DFT results

RPBE ΔSCF on r2SCAN+rVV10 geometries predicts that an I atom (no bond to the surface; accepting 3 H bonds from N; one of 2 alike) of reacted SiH2I2 (split into SiH2 (on N) and 2 × I (with no bond to the surface)) on NH/TiN(111) (1 ML, bulk-continuation N sites) (adsorbed at an areal density of 1.08/nm²) (remark: not checked against measurements; an idealized termination; other products may be lower; a charge-transfer final state, so the main line may lie higher) has an I 3d5/2 binding energy shift relative to I bonded to Si in gas-phase SiH2I2 (work function of the adsorbate-free surface added) of -6.37 eV.
HSE06 ΔSCF on r2SCAN+rVV10 geometries gives an I atom (bonded to Si; accepting an H bond from N) of intact adsorbed SiH2I2 on Si(100)-(2×1), with one NH2 and one H on each dimer, and every NH2 on the same side of the row (coverage 0.85 per nm²) (remark: not checked against measurements; at best metastable, as a reacted form is lower) an I 3d5/2 binding energy minus that of I bonded to Si in gaseous SiH2I2 of -3.60 eV.
HSE06 ΔSCF on r2SCAN+rVV10 geometries gives an I atom (in I3Si; bonded to Si, and to Hf of the surface) of reacted SiI4 (split into I3Si (on Hf and O) and I (on Hf)) on hydroxylated (-111) face of monoclinic-phase HfO2 bearing 2.3 terminal and 2.3 bridging OH groups per square nanometer (adsorbed at an areal density of 0.76/nm²) (remark: not checked against measurements; other products may be lower) an I 3d5/2 binding energy minus that of I bonded to Si in gaseous SiI4 of -0.82 eV.
r2SCAN ΔSCF on r2SCAN+rVV10 geometries gives an I atom (in H2ISi; bonded to Si, and to Si of the surface) of reacted SiH2I2 (split into H2ISi (on N and Si) and I (on Si)) on bare β-Si3N4(0001) (coverage 0.67 per nm²) (remark: not checked against measurements; the surface is metastable, as it has a lower form; other products may be lower) an I 3d5/2 binding energy minus that of I bonded to Si in gaseous SiH2I2 of -0.06 eV, an initial-state contribution to the iodine 3d5/2 chemical shift from iodine bonded to silicon in SiH2I2 vapour of 1.38 eV and a final-state effect on the I 3d5/2 core-electron binding energy shift from I bonded to Si in gaseous SiH2I2 of -1.44 eV.